Computed values

crystal  system  theory  remark  initial-state chemical shift of the In 1s binding energy from its mean in the defect-free film [eV]  initial-state In 1s core-level binding energy shift relative to the same atom in the defect-free structure [eV]
amorphous InGaZnO4 of low density (5.24 g/cm³)  In atom (bonded to 5 O; 2.64 Å from the defect) at interstitial H (charge +1; as a hydroxyl; nearest metals Zn at 2.6 Å, In at 2.6 Å, In at 2.7 Å, Zn at 2.9 Å and Zn at 3.1 Å)  r2SCAN meta-GGA  not checked against measurements; a learned potential made the glass; without the cell's charged background, about 0.2 eV higher per unit of positive charge; with the core hole its sign may differ  -0.05  0.45
amorphous In-Ga-Zn-O (In:Ga:Zn = 5:1:6)  In atom (bonded to 5 O; to 6 O without the defect; 2.83 Å from the defect) at interstitial H (charge -1; as H on metal; nearest metals In at 1.9 Å, In at 1.9 Å, In at 2.8 Å, Zn at 3.0 Å and Zn at 3.2 Å)  r2SCAN meta-GGA  not checked against measurements; a learned potential made the glass; usually not the lowest form at this charge; without the cell's charged background, about 0.2 eV higher per unit of positive charge; with the core hole its sign may differ  0.38  -0.08
amorphous In-Ga-Zn oxide (In:Ga:Zn = 5:1:3)  In atom (bonded to 6 O; 3.04 Å from the defect) at an O vacancy holding two H (charge +2; as one H on metal and a hydroxyl; the missing O was bonded to 3 In and 1 Zn; nearest metals In at 2.1 Å, In at 2.1 Å, In at 2.6 Å, Zn at 2.7 Å and In at 3.6 Å)  r2SCAN meta-GGA  not checked against measurements; a learned potential made the glass; includes a lasting rearrangement of the glass; without the cell's charged background, about 0.2 eV higher per unit of positive charge; with the core hole its sign may differ  0.05  0.00
amorphous In-Zn-O with In:Zn = 1:2  In atom (bonded to 5 O; 2.54 Å from the defect) at an O vacancy holding two H (charge +2; as one H on metal and a hydroxyl; the missing O was bonded to 2 In and 2 Zn; nearest metals Zn at 1.9 Å, In at 2.0 Å, In at 2.3 Å, Zn at 3.0 Å and Zn at 3.5 Å)  r2SCAN meta-GGA  not checked against measurements; a learned potential made the glass; without the cell's charged background, about 0.2 eV higher per unit of positive charge; with the core hole its sign may differ  -0.33  0.02
amorphous In-Ga-Zn oxide (In:Ga:Zn = 3:1:1)  In atom (bonded to 5 O; 3.10 Å from the defect) at interstitial H (charge -1; as H on metal; nearest metals In at 1.7 Å, In at 2.1 Å, In at 3.1 Å, In at 3.5 Å and Ga at 4.0 Å)  r2SCAN meta-GGA  not checked against measurements; a learned potential made the glass; usually not the lowest form at this charge; includes a lasting rearrangement of the glass; without the cell's charged background, about 0.2 eV higher per unit of positive charge; with the core hole its sign may differ  0.08  0.07
amorphous In-Ga-Zn-O (In:Ga:Zn = 10:1:1)  In atom (bonded to 6 O; 3.87 Å from the defect) at an O vacancy holding one H (charge -1; as H on metal; the missing O was bonded to 3 In and 1 Zn; nearest metals In at 1.7 Å, In at 2.0 Å, In at 2.3 Å, In at 3.5 Å and In at 3.9 Å)  r2SCAN meta-GGA  not checked against measurements; a learned potential made the glass; it may ionize in a larger cell; metals trap two of the electrons, and in HSE06 such forms are almost never as stable as charge +1; without the cell's charged background, about 0.2 eV higher per unit of positive charge; with the core hole its sign may differ  0.09  0.13
amorphous In-Ga-Zn-O (In:Ga:Zn = 4:1:1)  In atom (bonded to 5 O; 3.75 Å from the defect) at interstitial H (charge -1; as H on metal; nearest metals In at 1.9 Å, In at 2.0 Å, Ga at 2.8 Å, In at 3.0 Å and In at 3.1 Å)  r2SCAN meta-GGA  not checked against measurements; a learned potential made the glass; usually not the lowest form at this charge; without the cell's charged background, about 0.2 eV higher per unit of positive charge; with the core hole its sign may differ  0.25  -0.04
amorphous In-Ga-Zn oxide (In:Ga:Zn = 1:4:1)  In atom (bonded to 4 O; to 5 O without the defect; 2.72 Å from the defect) at an O vacancy (charge +2; the missing O was bonded to 1 In and 2 Ga; nearest metals Ga at 2.6 Å, In at 2.7 Å, Ga at 3.1 Å, Ga at 3.3 Å and Zn at 3.4 Å)  r2SCAN meta-GGA  not checked against measurements; a learned potential made the glass; includes a lasting rearrangement of the glass; without the cell's charged background, about 0.2 eV higher per unit of positive charge; with the core hole its sign may differ  0.35  0.16
amorphous In-Ga-Zn-O (In:Ga:Zn = 4:2:3)  In atom (bonded to 5 O and 1 H; to 6 O without the defect; 2.27 Å from the defect) at an O vacancy holding one H (charge -1; as H on metal; the missing O was bonded to 3 In and 1 Zn; nearest metals In at 2.2 Å, In at 2.2 Å, Zn at 2.3 Å, In at 2.3 Å and Ga at 3.2 Å)  r2SCAN meta-GGA  not checked against measurements; a learned potential made the glass; it may ionize in a larger cell; metals trap two of the electrons, and in HSE06 such forms are almost never as stable as charge +1; without the cell's charged background, about 0.2 eV higher per unit of positive charge; with the core hole its sign may differ  -0.03  0.28
amorphous In-Zn oxide (In:Zn = 1:1)  In atom (bonded to 5 O; 3.89 Å from the defect) at interstitial H (charge -1; as a hydroxyl; nearest metals In at 2.6 Å, In at 2.7 Å, In at 2.7 Å, Zn at 2.9 Å and Zn at 3.1 Å)  r2SCAN meta-GGA  not checked against measurements; a learned potential made the glass; metals trap two of the electrons, and in HSE06 such forms are almost never as stable as charge +1; includes a lasting rearrangement of the glass; without the cell's charged background, about 0.2 eV higher per unit of positive charge; with the core hole its sign may differ  0.21  0.39
amorphous In-Ga-Zn-O (In:Ga:Zn = 2:1:2)  In atom (bonded to 5 O; to 6 O without the defect; 3.65 Å from the defect) at interstitial H (charge -1; as a hydroxyl; nearest metals Zn at 2.6 Å, In at 2.7 Å, In at 2.7 Å, In at 2.8 Å and Zn at 3.0 Å)  r2SCAN meta-GGA  not checked against measurements; a learned potential made the glass; metals trap two of the electrons, and in HSE06 such forms are almost never as stable as charge +1; includes a lasting rearrangement of the glass; without the cell's charged background, about 0.2 eV higher per unit of positive charge; with the core hole its sign may differ  0.01  0.14
amorphous In-Ga-Zn-O (In:Ga:Zn = 3:1:2)  In atom (bonded to 6 O; 2.74 Å from the defect) at an O vacancy holding two H (charge +2; as one H on metal and a hydroxyl; the missing O was bonded to 2 In, 1 Ga and 1 Zn; nearest metals In at 2.0 Å, In at 2.2 Å, Ga at 2.2 Å, Zn at 2.9 Å and Ga at 3.4 Å)  r2SCAN meta-GGA  not checked against measurements; a learned potential made the glass; without the cell's charged background, about 0.2 eV higher per unit of positive charge; with the core hole its sign may differ  -0.07  0.37